Computed values

1. Ir2AlSi2 (space group P-3m1), Cu substituting for Ir, 8.33% Cu: PBEsol length of lattice vector a 4.160 Å, c lattice constant 4.899 Å, mean dopant–neighbour distance over the 8 closest atoms 2.595 Å, ΔV/V (per-atom volumes) 0.255 %
2. SnSi$_{2}$ (space group Cm), point defect Sb$_\text{Sn}$ (site 3 of 4), sublattice concentration 1/12: PBEsol energy of substitution 0.38 eV
3. ordered Hf$_{0.25}$Zr$_{0.25}$Ti$_{0.5}$N (space group I-4m2), neutral point defect N$_\text{i}$, 32-atom supercell, elemental reference states: PBE (remark: doubtful: it includes the strain energy of another functional's geometry) E$_{form}$ 3.09 eV
4. C14 ZrAl2 (space group P63/mmc): revTPSS N(E) within ~0.4 eV of E$_{F}$ 0.377 states/eV per atom